compound & functional & interatomic distance R(Ti-H) of the newly created bond in the first product [Å] & Mayer bond order of the new Ti-H bond in the first product & net atomic charge of Ti in the first product by Hirshfeld partitioning [e] & r_H–F (new bond in product 2) [Å] & H–F Mayer bond order in the second product (new bond) \\
\hline
gas-phase conversion of TiHF$_{3}$ to TiH$_{2}$F$_{2}$ via protonolysis by H$_{2}$ with release of HF & ωB97X-D3(BJ) & 1.68 & 0.97 & 0.68 & 0.93 & 0.97 \\